DFT results

Zn₅CuY (P4/mmm) by DFT (PBEsol) -> DOS within ~0.2 eV of EF 0.502 states/eV per atom